First-principles data

Within a fit to the RPA's screening (on r2SCAN's bands), Zn3Te2S (I-4m2) is found to have an inverse range of the screening of 1.21 Å⁻¹.

Within a fit to the RPA's screening (on r2SCAN's bands), K2AgBi (Cmcm) is found to have an inverse range of the screening of 1.07 Å⁻¹.

BiAu3I6 (P312) was studied in a fit to the RPA's screening (on r2SCAN's bands), where its inverse range of the screening equals 1.16 Å⁻¹.

BaAl2Se2S2 (C2) was studied in a fit to the RPA's screening (on r2SCAN's bands), where its inverse range of the screening equals 1.19 Å⁻¹.

Within a fit to the RPA's screening (on r2SCAN's bands), Cs3BiBr6 (I4/m) is found to have an inverse range of the screening of 1.11 Å⁻¹.

cotunnite-type PbBr2 (Pnma) was studied in a fit to the RPA's screening (on r2SCAN's bands), where its inverse range of the screening equals 1.19 Å⁻¹.

Tl3ZnBr5 (I4/mcm) was studied in a fit to the RPA's screening (on r2SCAN's bands), where its inverse range of the screening equals 1.17 Å⁻¹.

LiHg2InTe4 (I-42m) was studied in a fit to the RPA's screening (on r2SCAN's bands), where its inverse range of the screening equals 1.11 Å⁻¹.